First-principles data

## amorphous gallium-zinc oxide (2:1 Ga:Zn), O atom (bonded to 3 Ga; 3.20 Å from the defect) at an O vacancy holding one H (charge +1; as H on metal; the missing O was bonded to 2 Ga and 1 Zn; nearest metals Ga at 1.8 Å, Zn at 2.1 Å, Ga at 2.7 Å, Ga at 3.6 Å and Ga at 3.6 Å)
r²SCAN results
remark: such values missed their lab check; a learned potential made the glass
C_Q (e²qQ/h) of ¹⁷O: 5.14 MHz
quadrupole asymmetry parameter η: 0.33

## CH₃CH(CH₃)OH on Ru(0001) precovered with C10H14 (p-cymene) at 0.6 per nm², 1.59 nm² cell, cymene: p-cymene
RPBE//rev-vdW-DF2 results
remark: the same calculation in rev-vdW-DF2 missed its lab check on clean surfaces; the clean surface's cell may differ in width
ΔΔE_ads vs. clean surface (positive = weaker binding): 0.13 eV

## Si₃H₈* → SiH₃SiH₂SiH₂* + H* on F-precovered, Si-terminated tetragonal MoSi₂(112) (14.5 F/nm²), periodic surface cell of 1.24 square nanometres
r2SCAN+rVV10//rev-vdW-DF2 results
remark: the same calculation in rev-vdW-DF2 missed its lab check on clean surfaces' barriers; the layer has a lower arrangement that the search missed; the barrier may be far too high, as the path may not begin at the reactant's lowest pose; the surface itself rearranges; counts from the reactant's rearranged layer; the top may be too high, as its layer is in a higher form than the reactant's; may include a further rebuilding of the surface
saddle-point energy with respect to the gaseous reactant: 1.02 eV
ETS(covered) − ETS(clean), both relative to the gas phase: 1.22 eV

## monoclinic zirconium oxide [P2₁/c], complex of a N dopant on an O site and a Sc dopant on a Zr site, charge +1, spin 1/2, on the O site with 3 Zr at a mean 2.09 Å, about C1 symmetry, nucleus: O with 1 N at 1.38 Å, 1 Sc at 2.27 Å and 2 Zr at 2.28 Å, 1.38 Å from the atom with the most spin
DD-PBE0 on HSE06 geometries results
isotropic hyperfine interaction with the oxygen-17 nucleus: -11.0 MHz
axial component of the ¹⁷O hyperfine tensor, (A∥ − A_iso)/2: -22.2 MHz
¹⁷O quadrupolar coupling constant CQ: -11.5 MHz
net unpaired spin inside the atomic Voronoi polyhedron: 0.122 electrons

## BP (F-43m) with Sn on 3.12% of the B sites (1.3×10²¹ cm⁻³), periodic array of neutral dopants, at the undoped r2SCAN lattice, no spin-orbit coupling
LAK on r2SCAN geometries results
remark: not checked against measurements
calculated EC − EV of the undoped host: 1.767 eV

## O interstitial near the interface between HfO₂/SiO₂ and Si₀.₅Ge₀.₅(001) strained to Si, 6.7 Å into the Si0.5Ge0.5 from interface 1, the upper (001) face of Si0.5Ge0.5 against SiO2, bonded to 2 Si at charge 0, Fermi level at the VBM of Si0.5Ge0.5, against O2 molecules
r²SCAN results
remark: one site in one model; not converged with the cell's size; not checked against measurements
E^f (q = 0): -3.07 eV

## reaction Ir(cod)(Cp)* → Ir(cod)* + (Cp)* on Ir(211) precovered with 7.7 NH per nm², 1.82 nm² cell, cod: 1,5-cyclooctadiene
harmonic transition-state theory on rev-vdW-DF2 results
remark: this method missed its lab check on clean surfaces' barriers; a lower path may have been missed; DFT didn't follow the whole path; may be too fast, as any rise to the separated fragments isn't counted
log₁₀ of the reaction probability per gas-surface collision at 300 °C, without blocking by the layer: -13.8

## sapphire (aluminium oxide), complex of a C dopant on an Al site and a La dopant on an Al site, charge +2, C1 symmetry, local vibrational mode: the 2nd highest of 3
r²SCAN results
remark: its lab check passed, but had no case like this
Δω_harm (¹²C→¹³C at defect C): -40.9 cm-1

## aqueous cleavage of the Ga-O bond of Ga(OH)2(H2O)-OZn(OH)(H2O)2 (a cluster model of an oxide of In, Ga, Zn or Sn, such as IGZO or ITO) by acid hydrolysis with H3O⁺, hydrolysis reaction, 3 additional explicit waters, etchant concentration 1 mol/L
ωB97M-V/SMD//B3LYP-D4 results
remark: this method missed its lab check; the metal has fewer neighbors than in many solids, so may react far more easily than its film; the metal may hold too few waters; ωB97M-V's barriers on metals are below measured ones; forms with a further bridge, which can be much lower, were left out
electronic part (gas phase) of the Gibbs activation barrier at 25 °C: 40.8 kJ mol⁻¹
continuum solvation contribution to the Gibbs energy of activation at 25 °C: 27.4 kJ mol⁻¹
vibrational zero-point term in the activation Gibbs energy at T = 25 °C: -3.9 kJ mol⁻¹
thermal enthalpy component of the free energy barrier at 25 °C: -2.0 kJ mol⁻¹
entropy term (-TΔS) of the free energy barrier at 25 °C: 4.2 kJ mol⁻¹

## GaAs (F-43m) with B on 1.56% of the Ga sites (3.4×10²⁰ cm⁻³), periodic array of neutral dopants, at the undoped r2SCAN lattice
r²SCAN results
remark: not checked against measurements
calculated ΔEg from dopant-induced strain only: 0.058 eV

## B4C [Cm], interstitial Pt
r2SCAN with HSE06 band edges results
remark: a lower state may be missing; such peaks were too low in GaN
emission maximum assuming radiative electron capture by a center of charge +1: 2.47 eV

## wurtzite GaN [P63mc], Fe on Ga's site next to S on N's site, charge +1, spin 5/2, about C3v symmetry, nucleus: Ga with 4 N at 1.94 to 1.98 Å, 4.77 Å from the atom with the most spin
r2SCAN on HSE06 geometries results
e²qQ/h for ⁶⁹Ga: 8.12 MHz
net unpaired spin inside the atomic Voronoi polyhedron: 0.005 electrons

## GaAs [F-43m], interstitial Be at the As core of the 30° Shockley partial, Burgers vector 1/6⟨112⟩, line along ⟨110⟩, glide plane (111), core structure: glide set, with its core atoms paired along the line, one defect per 16.0 Å of line
dielectric-dependent r2SCAN hybrid on r2SCAN geometries results
remark: the same calculation in r2SCAN missed its lab check in Si
defect–dislocation interaction energy at EF = Eg/2 above the VBM, attraction counted as positive, charge 0 at the core and +2 in bulk: 2.05 eV

## h-BN [P63/mmc], Mg on B's site next to O on N's site, at the measured lattice, charge -1, spin 1/2, about Cs symmetry, nucleus: N with 3 B at 1.45 to 1.50 Å, 4.05 Å from the atom with the most spin, mean of 2 alike
r2SCAN on HSE06 geometries results
CQ(¹⁴N): 0.47 MHz
net unpaired spin inside the atomic Voronoi polyhedron: 0.003 electrons

## the aqueous cleavage of the Si-O bond of Si(OH)F2-OSiH3 (a cluster model of SiO2) by water, 1 further explicit water, in pure water, associative path
DLPNO-CCSD(T)/CBS//B3LYP-D4 plus ωB97M-V/SMD solvation results
remark: this method missed its lab check; in ωB97M-V/SMD it lies below a neighboring minimum, so is no barrier from that side
Gibbs energy ΔG of transition state 3 (hydrogen transfer step) with respect to infinitely separated reactants at 25 °C: 66.8 kJ mol⁻¹
relative Gibbs energy of TS4 (Si-O bond breaking, 25 °C, separated reactants set to zero): 46.4 kJ mol⁻¹

## beta-gallia [C2/m], Os dopant on a Ga site, Ga site, CN = 6 (O), d_avg = 2.00 Å, M = 3 μB (q = +2), 2 μB (q = +1)
DD-r2SCAN results
remark: such values missed their lab check
spectral width of the emission at T = 0 K (e⁻ capture, initial q = +2): 0.55 eV